DFT results

Formula  Space group  Case  Functional  Remark  Result  measured
monoclinic Th$_3$B$_2$C$_3$  No. 10  $\mathrm{Ga_{B}}$, 1 in 8  r²SCAN  -  density of states within about 0.4 eV of the Fermi energy 0.346 states/eV per atom  -
hexagonal tantalum phosphide (TaP)  No. 187  $\mathrm{Hf_{Ta}}$, under -1.2% of biaxial strain in the (0001) plane, 1 in 18  GGA-PBE  -  density of states within about 0.4 eV of the Fermi energy 0.215 states/eV per atom  -
HfTiN2  P4/mmm  -  WC  -  density of states within about 0.4 eV of the Fermi energy 0.389 states/eV per atom  -
hexagonal In-Bi compound In$_7$Bi  No. 187  $\mathrm{v_{In}}^{0}$ (site 2 of 3), 24-atom cell  GGA-PBEsol  -  density of states within about 0.4 eV of the Fermi energy 0.524 states/eV per atom  -
δ-molybdenum mononitride  No. 186  -  SCAN  -  density of states within about 0.4 eV of the Fermi energy 0.373 states/eV per atom  -
monoclinic NbAsP  No. 12  -  r²SCAN  -  density of states within about 0.4 eV of the Fermi energy 0.134 states/eV per atom  -
rhombohedral scandium indium zirconium nitride (ScInZr$_2$N$_4$)  No. 160  $\mathrm{v_{Zr}}^{0}$ (site 2 of 2), 32-atom cell  r²SCAN  -  density of states within about 0.4 eV of the Fermi energy 0.122 states/eV per atom  -
monoclinic Co-Fe compound CoFe  No. 12  -  r²SCAN  -  density of states within about 0.4 eV of the Fermi energy 0.503 states/eV per atom; degree of spin polarisation around E$_F$ -45.55 %; highest spin moment of any atom 2.964 μ_B  CoFe (Pm-3m): ordered moment 2.9 μB (for Fe, ordered alloy, neutron diffraction and magnetometer)
CaCu5-type YCo$_5$  -  -  GGA-PBEsol  -  density of states within about 0.4 eV of the Fermi energy 1.376 states/eV per atom; degree of spin polarisation around E$_F$ -71.78 %; highest spin moment of any atom 1.571 μ_B  ordered moment 1.72 μB (CaCu5 type, for Co, 3g site, neutron diffraction)
hexagonal ordered Ta$_{0.2}$Nb$_{0.8}$N  No. 187  $\mathrm{C_{N}}$ (site 1 of 3), 1 in 20  r²SCAN  -  density of states within about 0.4 eV of the Fermi energy 0.146 states/eV per atom  -
simple cubic Ge  Pm-3m  Sn substituting for Ge, 1 in 32  LAK  -  density of states within about 0.4 eV of the Fermi energy 0.429 states/eV per atom  -
orthorhombic Ru-Rh-Ni-Al compound Ru$_2$Rh$_3$NiAl$_6$  No. 47  -  GGA-PBE  -  density of states within about 0.4 eV of the Fermi energy 0.320 states/eV per atom  -
AuCuSn2  P-6m2  -  GGA-PBE  doubtful  density of states within about 0.4 eV of the Fermi energy 0.302 states/eV per atom  -
Pt3CuAl4  R3  Cd substituting for Cu, 1 in 4  GGA-PBEsol  -  density of states within about 0.4 eV of the Fermi energy 0.250 states/eV per atom  -
ZrTiCl6  P-31m  Se substituting for Cl, 16.7% Se  PBE+D3(BJ)  -  density of states within about 0.4 eV of the Fermi energy 0.195 states/eV per atom; total magnetic moment per cell 0.079 μ_B; highest spin moment of any atom 0.051 μ_B  -
trigonal vanadium molybdenum nitride (VMo$_3$N$_4$)  No. 164  $\mathrm{Va_{Mo}}^{0}$ (site 1 of 2), 32-atom cell  r²SCAN  -  density of states within about 0.4 eV of the Fermi energy 0.419 states/eV per atom  -